Simulation summary

With hybrid DFT (HSE06), we obtain for C1b AgMgAs a net moment of 0.00 μB per atom.
With DFT (PBE), we obtain for Hg$_3$Rb$_2$Te$_4$ (space group Ibam) a net moment of 0.00 μB per atom.
With DFT (r2SCAN), we obtain for TmMn6GaGe5 (space group Cm, monoclinic) (remark: 4f moments left out) a net moment of 0.00 μB per atom.
With r2SCAN+U, we obtain for Ba2HoWO6 (space group I4/mmm) (remark: 4f moments left out) a net moment of 0.00 μB per atom.
Calculations on AgRbI$_3$ (space group P2$_1$/c) with DFT (r2SCAN) yield a net moment of 0.00 μB per atom.
Calculations on Fe$_2$OBr$_4$ (space group C2/m) with r2SCAN+U yield a net moment of 0.00 μB per atom.
Calculations on rutile-type CoF$_2$ with DFT (r2SCAN) yield a net moment of 0.00 μB per atom.
With DFT (r2SCAN), we obtain for Co$_2$N (space group Pnnm) a net moment of 0.00 μB per atom.
Calculations on Sr3BiN (space group Pm-3m) with DFT (PBE) yield a net moment of 0.00 μB per atom.
Calculations on YCoSn (space group P-62m) with DFT (PBE) yield a net moment of 0.00 μB per atom.
Calculations on ordered Ba$_{1.5}$Ca$_{0.5}$Si (space group P2$_1$/m) with DFT (PBE) yield a net moment of 0.00 μB per atom.
With r2SCAN+U, we obtain for BaDy2NiO5 (space group Pnma) (remark: 4f moments left out) a net moment of 0.00 μB per atom.